Task: estimate the PBEsol result for neutral antisite lithium on the aluminum sublattice (LiAl) in rhombohedral lithium aluminide [R-3m] (32-atom supercell at +2% equibiaxial strain parallel to (111), Li-rich growth conditions).
Answer: formation energy -0.4 eV

Q: What does MACE-MPA-0 (machine-learned potential) give for a neutral Si vacancy (site 1 of 4) in PbGeSi4 [P3m1] (24-atom cell, from the pure elements)?
A: The formation energy is 1.9 eV.

Task: estimate the PBEsol result for neutral antisite germanium on the carbon sublattice (GeC) (site 2 of 5) in trigonal C5 Ge1 Si5 Sn1 [P3m1] (36-atom simulation cell, with respect to the elemental phases).
Answer: formation energy 1.7 eV

Q: What does PBE give for a neutral barium interstitial (Ba_i) in rhombohedral Al4 Ba1 Hf1 [R3m] ((111) biaxial strain ε = +1%, 24-atom cell, relative to the pure elements) (remark: doubtful)?
A: The formation energy is 5.1 eV.

Q: What does PET-OMAD-S (machine-learned potential) give for neutral antisite sulfur on the selenium sublattice (SSe) in triclinic Pb4 S2 Se1 Te1 [P-1] (32-atom simulation cell, with respect to the elemental phases)?
A: The formation energy is 0.0 eV.

Q: What does PET-OMat-S (machine-learned potential) give for the neutral arsenic vacancy (VAs) in tetragonal germanium monoarsenide (arsenic-rich, 32 atoms/cell)?
A: The formation energy is 0.9 eV.

Task: estimate the SevenNet-0 (machine-learned potential) result for the neutral germanium vacancy (VGe) in α-PbO2-type germanium oxide [Pbcn] (oxygen-rich, 24 atoms/cell).
Answer: formation energy 6.2 eV

Task: estimate the optB88-vdW result for neutral antisite selenium on the sulfur sublattice (SeS) (site 3 of 4) in trigonal Hf3 S4 Se2 [P3m1] (36-atom simulation cell, with respect to the elemental phases) (remark: doubtful: it includes the strain energy of another functional's geometry).
Answer: formation energy 0.7 eV

Q: What does PBE give for the neutral fluorine vacancy (VF) in fluorite cadmium(II) fluoride [Fm-3m] (cadmium-rich, 24 atoms/cell) (remark: doubtful)?
A: The formation energy is 0.6 eV.

Q: What does PBEsol give for a neutral C vacancy (site 2 of 2) in Ta2TiC3 [Immm] (30-atom cell, from the pure elements)?
A: The formation energy is 0.6 eV.

Q: What does PET-OMAD-S (machine-learned potential) give for the neutral molybdenum vacancy (VMo) (next to 3 S and 3 Te) in trigonal Mo3 S4 Te4 Ti1 [P3m1] (36-atom simulation cell, with respect to the elemental phases) (remark: doubtful: it includes the strain energy of another functional's geometry)?
A: The formation energy is 3.6 eV.

Q: What does r2SCAN give for the neutral tungsten vacancy (VW) in C15 ZrW2 (tungsten-rich, 24 atoms/cell)?
A: The formation energy is 4.5 eV.

Task: estimate the PBE result for the neutral tellurium vacancy (VTe) (site 2 of 8) in triclinic Sb6 Se1 Te8 [P1] (30-atom simulation cell, with respect to the elemental phases).
Answer: formation energy 1.4 eV

Q: What does PBEsol give for the neutral aluminum vacancy (VAl) (site 3 of 4) in orthorhombic Al5 Ti3 [Pmmm] (aluminum-rich, 32 atoms/cell)?
A: The formation energy is 1.9 eV.

Q: What does LDA give for the neutral tellurium vacancy (VTe) (next to 2 Ti and 1 Zr) in a sheet of Se2 Te2 Ti1 Zr1 (36-atom simulation cell, with respect to the elemental phases) (remark: doubtful: it includes the strain energy of another functional's geometry)?
A: The formation energy is 1.6 eV.

Q: What does PET-OMat-S (machine-learned potential) give for neutral antisite iodine on the germanium sublattice (IGe) in trigonal Br1 Ge1 I1 [P3m1] (27-atom simulation cell, with respect to the elemental phases) (remark: doubtful: it includes the strain energy of another functional's geometry)?
A: The formation energy is 2.6 eV.